Simulation summary

Within r²SCAN, Au4Ga4Sn3 (Immm) is found to have a product of resistivity and electron mean free path along the least favourable axis of 15.9 ×10⁻¹⁶ Ω m². Ca5MnO6 (C2/m) was studied in r²SCAN+U, where its mean Bader basin volume V$_{Bader}$ of Ca equals 11.4 Å3, its mean Bader basin volume V$_{Bader}$ of Mn equals 11.0 Å3 and its mean Bader basin volume V$_{Bader}$ of O equals 15.2 Å3. Within r²SCAN, orthorhombic AlFe$_{14}$Ti (Cmmm, no. 65) is found to have a heat of formation of -0.1 eV/atom. cubic NaFr$_2$AsF$_6$ (Fm$\bar{3}$m, no. 225) was studied in r²SCAN shifted to the HSE06 gap, where its long-wavelength refractive index equals 1.66, its electronic contribution to the dielectric constant equals 2.75, its RI at 589 nm equals 1.68, its Abbe's number equals 44, its optical absorption edge at 1 μm⁻¹ (direct transitions only) equals 6.05 eV and its calculated absorption threshold measured from the band-gap energy equals 0.09 eV.